{"formula": "TiSiC2", "sg": "R3m", "case": "N substituting for C (next to 1 Si and 3 Ti), 1 in 14", "xc": "PBEsol", "substitution energy [eV]": -2.71}
{"formula": "AlB2N2P", "sg": "#8", "xc": "PBE+D3(BJ)", "formation energy [eV/atom]": -0.49}
{"formula": "AsW", "sg": "#186", "case": "(10-10) slab, slab thickness = 10.5 Å", "xc": "r2SCAN+rVV10", "work function [eV]": 4.50}
{"formula": "M-O4TaY", "case": "(010) slab, slab thickness = 16.6 Å", "xc": "PBE", "surface energy [J/m2]": 1.24}
{"formula": "LaO4Ta", "sg": "#13", "xc": "LDA", "theoretical band gap [eV]": 3.81}
{"formula": "GeO4V", "sg": "#65", "xc": "MACE-MPA-0 (machine-learned potential)", "volume [Å³/atom]": 10.1}
{"formula": "AlAs3Ga2", "sg": "#6", "xc": "PBEsol", "theoretical band gap [eV]": 0.82}
{"formula": "Na2AgIn3S6", "sg": "C2/m", "xc": "PBEsol", "remark": "doubtful", "mean electronic relative permittivity": 7.806, "long-wavelength refractive index (mean over directions)": 2.794}
{"formula": "CuSi2Zr", "sg": "#129", "case": "neutral vacancy on the silicon sublattice (V_{Si}) (4-fold site), relative to the pure elements, supercell of 32 atoms", "xc": "PET-OMAD-S (machine-learned potential)", "formation energy [eV]": 2.17}
{"formula": "Pt3NiSi4", "sg": "Cm", "xc": "r²SCAN", "lattice constant a [Å]": 10.98, "lattice constant b [Å]": 7.076, "lattice constant c [Å]": 5.890, "density [g/cm³]": 10.98, "mean distance to the nearest neighbour [Å]": 2.360, "β of the conventional cell [°]": 90.08}
{"formula": "Li2TaSbO6", "sg": "R3", "case": "neutral Li vacancy (site 1 of 2), 40-atom cell, from the pure elements", "xc": "SevenNet-0+D3(BJ) (machine-learned potential)", "formation energy [eV]": 4.28}
{"formula": "CdH2O2", "sg": "#164", "case": "neutral vacancy on the cadmium sublattice (V_{Cd}), supercell size: 30 atoms", "xc": "rev-vdW-DF2", "net spin moment of the cell [μB]": 2, "largest spin moment on one atom [μB]": 0.246}
{"formula": "BiLi5", "sg": "#155", "xc": "SevenNet-l3i5 (machine-learned potential)", "formation energy [eV/atom]": -0.32}
{"formula": "ordered In0.5Ga0.5S", "sg": "#156", "xc": "PBE+D3(BJ)", "lowest optical phonon at the zone centre (negative if imaginary) [cm⁻¹]": 21.76}
{"formula": "ordered Ge0.5Si2.5N4", "sg": "#6", "case": "neutral vacancy on the nitrogen sublattice (V_{N}) (site 6 of 8), relative to the pure elements, supercell of 28 atoms", "xc": "PBE", "formation energy [eV]": 5.24}
{"formula": "GeSi5", "sg": "Imm2", "case": "neutral Ge vacancy, 30-atom cell", "xc": "PBEsol", "mean outward shift of the defect site's first shell of neighbours [Å]": -0.338, "largest shift of a host atom [Å]": 0.565}
{"formula": "B4N3P", "sg": "#166", "case": "two-dimensional structure, 1L", "xc": "PBE+D3(BJ)", "formation energy [eV/atom]": -0.66}
{"formula": "AlCdInO4", "sg": "#160", "case": "(11-20) slab, slab thickness = 6.7 Å", "xc": "PBE", "ionization potential [eV]": 6.05}
{"formula": "ordered Sn0.5Ge0.5Se2", "sg": "#10", "case": "two-dimensional structure, 2L", "xc": "optB86b-vdW", "theoretical band gap [eV]": 0.00}
{"formula": "ordered Ge0.5Si0.5O2", "sg": "#20", "case": "nitrogen on the oxygen site (N_{O}) (site 2 of 2), 1 in every 16 substituted", "xc": "HSE06@PBE", "theoretical gap between filled and empty levels [eV]": 3.047, "net spin moment of the cell [μB]": 1, "largest spin moment on one atom [μB]": 0.297}
{"formula": "CNNbTi", "sg": "#119", "xc": "r²SCAN", "theoretical band gap [eV]": 0.00}
{"formula": "ordered Cd0.4Hg0.6Se0.2Te0.8", "sg": "#44", "xc": "PBEsol", "remark": "without LO-TO splitting", "highest zone-center phonon [cm-1]": 165}
{"formula": "ordered Si2Sn0.5Ge0.5C", "sg": "#82", "xc": "PBEsol", "shear modulus (Hill average) [GPa]": 80.41, "Young's modulus (Hill average) [GPa]": 197.8, "highest zone-centre vibration of the computed cell [cm⁻¹]": 685.4, "energy of mixing from Si2CGe and Si2CSn in the I-42d structure [meV/atom]": 23.91, "Poisson's ratio (Hill average)": 0.230, "longitudinal speed of sound in a polycrystal [km/s]": 7.287}
{"formula": "C3Hf2Ta", "sg": "#12", "case": "(100) slab, slab thickness = 13.6 Å", "xc": "PBEsol", "theoretical band gap [eV]": 0.00}